First-principles data

Formula, Symmetry, Case, Method, Remark, Electron effective mass [electron masses], expt.
triclinic MgZn4CdHg4Se4Te6, P1, -, EV93, -, 0.08, -
monoclinic LuSbI6, C2, -, DFT (LDA), -, 1.32, -
TiSiC2, Pmc21, -, DFT (r2SCAN), -, 0.97, -
trigonal Cs2RbNa15As6, P31m, -, DFT (r2SCAN), doubtful: the gap is so narrow that the bands may be inverted, 0.09, -
BiTe2, C2/m, -, PBEsol+D3(BJ), doubtful: the gap is so narrow that the bands may be inverted, 0.09, -
lonsdaleite (carbon), P6_3/mmc, -, DFT (r2SCAN), -, 0.37, "C (diamond, Fd-3m): electron mass = 0.386 m_e (single crystal, conductivity, time-resolved cyclotron resonance)"
triclinic MgHg2O3, P1, -, r2SCAN+D3(BJ), -, 0.81, -
BeMg2SeS2, Cm, -, AM05, doubtful, 0.43, -
monoclinic Hf2ZrS2Se4, C2/m, "2D form, 2 layers thick", rVV10, doubtful, 0.38, -
rhombohedral BiGaO3, R-3, -, optPBE-vdW, -, 0.95, -
W3Mo2S5Se5, Cm, "sheet, 2 layers", rVV10, -, 0.49, -
monoclinic Na4Al3GaP4H4, Cm, -, DFT (r2SCAN), -, 0.38, -
monoclinic Hf3SnS8, P2/m, "2D form, 1 layer thick", HSE06+D3(BJ), -, 0.33, -
Ta2Te8ICl, P1, -, r2SCAN+D3(BJ), -, 0.67, -
monoclinic Sr6Te3S2Se, C2, -, DFT (PBEsol), doubtful, 0.37, -
monoclinic Li3AlGa2O6, C2/m, -, DFT (PBEsol), -, 0.45, -
monoclinic KSnFI2, P2_1/m, "2D form, 2 layers thick", r2SCAN+D3(BJ), doubtful, 0.55, -
hexagonal La2LuScO6, P-6m2, -, r2SCAN+D3(BJ)-ATM, -, 1.01, -
monoclinic LiCrBr4, P2/m, "2D form, 1 layer thick", LDA+U, -, 1.02, -
NaTaBr6, C2/m, -, HSE06+D3, doubtful, 1.37, -
monoclinic divanadium pentoxide (V2O5), P2_1/c, "2D form, 1 layer thick", rVV10, -, 0.84, -
Ca2Ti3PbO10, P-1, -, DFT (PBEsol), -, 1.03, -
tetragonal Cs2CaH4, I4/mmm, -, DFT (r2SCAN), -, 0.64, -
tetragonal LiAgHgBr4, I-4, -, DFT (LDA), -, 0.25, -